Crystal & Space group & Theory & Remark & Formation energy per atom [eV per atom] \\
\hline
Cu2SrS2 & P-3m1 & PBEsol & - & -0.98 \\
Pb2HgMgAs3P & P1 & PET-OMAD-S+D3(BJ) (machine-learned potential) & - & 0.14 \\
InTi2TaB & P4/mmm & HSE06 & - & -0.36 \\
MgVO3 & Cmcm & SCAN+rVV10 & doubtful: it includes the strain energy of another functional's geometry & -2.90 \\
Lu3LaSe4F4 & Imm2 & PBEsol & - & -2.79 \\
Nb2WMo2 & I4/mmm & PET-OMat-S (machine-learned potential) & - & -0.07 \\
C4F12P2 & P-1 & rVV10 & - & -1.44 \\
SnIn5 & C2 & HSE06 & doubtful: it includes the strain energy of another functional's geometry & 0.04 \\
GaInAg2Br4I4 & P1 & PBEsol & - & -0.69 \\
Pb2NH & P-3m1 & PET-MAD-S 1.6 (machine-learned potential) & - & 0.54 \\
Fe4Al3Si & P4/mmm & HSE06 & doubtful: it relaxed to a cell whose proportions differ from the given one's by over 8% & -0.07 \\
CuRuSr2Si2 & P-4m2 & WC & doubtful: it includes the strain energy of another functional's geometry & -0.40 \\